DFT results

With PBEsol, we obtain for HgCrTe₄ [No. 10] a theoretical density of 7.693 g/cm3, a ⟨dNN⟩ of 2.687 Å, a lattice constant a of 5.415 Å, a unit-cell edge length b of 4.010 Å, a unit-cell edge length c of 7.600 Å and a conventional-cell β of 93.75 °.
Calculations on Ni₃NbTi₂ [No. 38] with PBEsol yield a theoretical density of 7.563 g/cm3, a ⟨dNN⟩ of 2.527 Å, a lattice constant a of 4.296 Å, a unit-cell edge length b of 2.655 Å, a unit-cell edge length c of 14.04 Å and a Ni-site bond length averaged over the 12 nearest neighbours of 2.617 Å.
Calculations on MnPd₈ [No. 139] (opposite spins on successive (110) layers) with PBEsol yield a theoretical density of 11.59 g/cm3 and a ⟨dNN⟩ of 2.707 Å.
Calculations on NaSr₂O₂I [No. 166] with PBEsol yield a theoretical density of 3.977 g/cm3, a ⟨dNN⟩ of 2.458 Å, a lattice constant a of 3.954 Å, a unit-cell edge length c of 33.04 Å and a Na-site bond length averaged over the 2 nearest neighbours of 2.166 Å.
With r2SCAN, we obtain for Hg₃AuSr₂ [No. 44] a theoretical density of 9.642 g/cm3, a ⟨dNN⟩ of 3.037 Å, a lattice constant a of 4.980 Å, a unit-cell edge length b of 7.874 Å, a unit-cell edge length c of 8.556 Å and a Hg-site bond length averaged over the 3 nearest neighbours of 2.875 Å.
Calculations on NaBaAgHfS4 [P-421m] with HSE06 yield a theoretical density of 4.598 g/cm3, a ⟨dNN⟩ of 2.568 Å, a lattice constant a of 7.083 Å and a unit-cell edge length c of 8.276 Å.
Calculations on C9H14F6N2O4 [P21] with rVV10 yield a theoretical density of 1.682 g/cm3, a ⟨dNN⟩ of 1.178 Å, a lattice constant a of 6.334 Å, a unit-cell edge length b of 15.14 Å, a unit-cell edge length c of 6.775 Å and a conventional-cell β of 93.77 °.
With r2SCAN, we obtain for GaZn₃In₄Zr₈ [No. 139] a theoretical density of 7.503 g/cm3, a ⟨dNN⟩ of 2.945 Å, a lattice constant a of 6.140 Å, a unit-cell edge length c of 17.08 Å and a Zn-site bond length averaged over the 12 nearest neighbours of 2.960 Å.
Calculations on Sc₃As₂Bi [No. 194] with r2SCAN yield a theoretical density of 6.038 g/cm3, a ⟨dNN⟩ of 2.778 Å, a lattice constant a of 3.957 Å, a unit-cell edge length c of 20.02 Å and an As-site bond length averaged over the 6 nearest neighbours of 2.747 Å.
Calculations on CuGeSiP₃ [No. 8] (Cm site ordering, fraction of unlike pairs = 57%) with r2SCAN yield a theoretical density of 3.853 g/cm3, a ⟨dNN⟩ of 2.244 Å, a lattice constant a of 6.501 Å, a unit-cell edge length b of 11.21 Å, a unit-cell edge length c of 6.459 Å and a conventional-cell β of 109.6 °.
Calculations on LiNa₂SbS₄ [No. 5] with PBEsol yield a theoretical density of 2.665 g/cm3, a ⟨dNN⟩ of 2.459 Å, a lattice constant a of 8.599 Å, a unit-cell edge length b of 26.19 Å, a unit-cell edge length c of 6.614 Å and a conventional-cell β of 130.5 °.
Calculations on ordered Mg₀.₅Zn₀.₂₅Cd₀.₂₅Se₀.₂₅Te₀.₇₅ [No. 6] with HSE06 yield a theoretical density of 4.596 g/cm3, a ⟨dNN⟩ of 2.648 Å, a lattice constant a of 7.227 Å, a unit-cell edge length b of 4.439 Å, a unit-cell edge length c of 7.751 Å and a conventional-cell β of 90.11 °.